tetragonal ordered Mg$_{0.5}$Zn$_{0.5}$O (space group No. 123) by SevenNet-l3i5+D3(BJ) (machine-learned potential) → ΔE$_{mix}$ vs. Fm-3m MgO and Fm-3m ZnO -1.649 meV/atom
cubic ordered Mg$_{0.75}$Zn$_{0.25}$O (space group No. 221) by MACE-MPA-0 (machine-learned potential) → ΔE$_{mix}$ vs. Fm-3m MgO and Fm-3m ZnO -6.928 meV/atom